Within r2SCAN+rVV10, EtOH adsorbed on α-cristobalite SiO2(101) with 4.9 F per nm² (molecular adsorbate, areal density 0.61 nm⁻²) is found to have a shortest hydrogen bond (O-H···O), adsorbate H to acceptor of 2.29 angstrom and a largest-magnitude change in C-O bond length on adsorption (signed) of 0.010 angstrom. the reaction NbCl* + H* → Nb* + HCl* on Si-terminated NbSi2(10-12) was studied in rev-vdW-DF2 (remark: this method missed its lab check), where its reaction barrier referenced to the separately adsorbed reactants equals 2.80 eV. the reaction Mo(N(CH3)2)4* + H* → Mo(N(CH3)2)3* + HN(CH3)2* on Mo(110) was studied in optB88-vdW//rev-vdW-DF2 (remark: this method puts whole depositions too far uphill), where its reaction energy at infinite separation of the adsorbed species equals -0.86 eV. a N2_i molecule in a-In-Ga-Zn-O at an In:Ga:Zn atomic ratio of 4:1:1 (total charge 0, nitrogen present as molecular N2, not bound to any metal atom) was studied in DFT-r2SCAN (remark: a learned potential made the glass), where its internuclear separation of the bonded N–N pair equals 1.095 angstrom, its highest harmonic LVM wavenumber of the defect in a rigid host equals 2373 cm-1 and its average Bader effective charge of the N in question equals -0.06 e. Within CCSD(T)//ωB97X-D3(BJ), the gas-phase dissociative ionization e⁻ + W(OMe) → W + OCH3⁺ (rearranged) + 2 e⁻ (remark: not checked against measurements; includes a large, rough spin-orbit shift; a ground state's spin is unsure) is found to have a thermochemical threshold at 0 K of 11.19 eV. Ru(i) in baddeleyite-type HfO2 (net spin moment: 0 μB for charge 0, 1 μB for charge -1, metastable defect configuration for charge -1) was studied in DD-r2SCAN (remark: one charge is never the lowest (negative U); from an extrapolated curve; such barriers missed their lab check, and real ones can be far lower), where its Eb,n (classical, CC diagram, q = 0 before capture) equals 0.00 eV. Within rev-vdW-DF2, Ru(CO)3 adsorbed on Ru(0001) precovered with 7.9 O per nm² (1.02 nm² cell) is found to have a net Bader charge of the adsorbate of 0.45 e, a Δφ on adsorption of -0.48 eV and a largest harmonic frequency of the adsorbed species of 2060 cm-1. An In atom (bonded to 5 O; to 6 O without the defect; 2.48 Å from the defect) at an O vacancy (charge +2; the missing O was bonded to 2 In, 1 Ga and 1 Zn; nearest metals In at 2.4 Å, In at 2.5 Å, Zn at 2.6 Å, Ga at 2.8 Å and Zn at 2.9 Å) in amorphous indium gallium zinc oxide with an atomic ratio of In:Ga:Zn = 2:1:3 was studied in HSE06 on r2SCAN geometries (remark: such values missed their lab check, which had only other elements; a learned potential made the glass), where its ¹¹⁵In quadrupole coupling C_Q (eQV_zz/h) equals -240 MHz. Within ωB97M(2)//PBE0-D3(BJ), the gas-phase reaction [YMe3]2 → 2 YMe3 (remark: not checked against measurements) is found to have a dissociation enthalpy ΔH at 298 K of 230.7 kJ mol⁻¹. Within DFT-r2SCAN, the Σ21 (541)[-111] symmetric tilt grain boundary in fcc Ag (remark: this method missed its lab check) is found to have an EGB of 0.491 J/m^2 and an excess volume per area, ΔV/A of 0.30 angstrom. The reaction Mo(PhEt)2 → C16H19Mo* + H* (by C-H scission; Mo(PhEt)2 = bis(ethylbenzene)molybdenum) at a full inhibitor layer of acetic acid (bound by AcOH → C2H3O2* + ½ H2; 7.4 per nm²) on clean tungsten (110) surface (A = 1.48 nm², P = 10 Pa) was studied in transition-state theory on rev-vdW-DF2//r2SCAN+rVV10 (remark: not checked against measurements; a structure isn't fully relaxed; from a constrained structure, not a true saddle; the final products' energy is unknown; the inhibitors move aside, over an unknown barrier; with estimated vibrations), where its log10(r_net / s⁻¹) per site at 150 °C, competing reactions neglected equals -55.4, its log10(r_net / s⁻¹) per site at 250 °C, competing reactions neglected equals -45.4 and its log10(r_net / s⁻¹) per site at 350 °C, competing reactions neglected equals -38.5. the gas-phase reaction [Al(nPr)3]2 → 2 Al(nPr)3 was studied in PBE0-D3(BJ), where its dissociation enthalpy ΔH at 298 K equals 90.7 kJ mol⁻¹ and its ΔS(298 K, 1 bar) for the reaction equals 191 J/(mol K). Within B2GP-PLYP-D3(BJ)//ωB97X-D3(BJ), the gas-phase dissociative electron attachment e⁻ + CHF2O → HCOF⁻ + F (parent molecule: difluoromethoxy radical) (remark: not checked against measurements) is found to have a thermochemical threshold at 0 K of 1.62 eV. Within HSE06 on r2SCAN geometries, an In atom (neighbours O at 2.13, 2.13, 2.22 and 2.28 Å; H at 1.77 Å; nearest metal Zn at 3.19 Å; 1.77 Å from the defect) at an O vacancy holding one H (charge -1; as H on metal; the missing O was bonded to 1 In, 1 Ga and 2 Zn; nearest metals Ga at 1.7 Å, Zn at 1.9 Å, In at 2.4 Å, Zn at 2.5 Å and Ga at 3.5 Å) in amorphous InGaZnO4 (cooled at 3 K/ps) (remark: such values missed their lab check, which had only other elements; a learned potential made the glass; it may ionize in a larger cell; metals trap two of the electrons, and in HSE06 such forms are almost never as stable as charge +1) is found to have a ¹¹⁵In quadrupole coupling C_Q (eQV_zz/h) of 325 MHz and an EFG asymmetry parameter η of 0.20. Within PBE0-D3(BJ), the gas-phase reaction GaH2(iPr) → GaH3 + propene (remark: the same calculation in ωB97M-V missed its lab check) is found to have a ΔH‡_298K for a single step of 126.3 kJ mol⁻¹ and a ΔS^‡ for one step at 298 K, 1 bar of -14 J/(mol K). rhombohedral Li2BaMg2Si2 [R-3m, no. 166] (r2SCAN lattice parameters and atomic positions) was studied in DFT-PBEsol (remark: it has a gap, or nearly one, in some functional, so may be no metal), where its ballistic conductance per unit area across the (0001) plane equals 0.0802 ×10¹⁵ S/m², its ballistic conductance per unit area across the (10-10) plane equals 0.0851 ×10¹⁵ S/m², its ballistic conductance per unit area across the (11-20) plane equals 0.0855 ×10¹⁵ S/m² and its ballistic conductance per unit area across the (10-11) plane equals 0.0851 ×10¹⁵ S/m².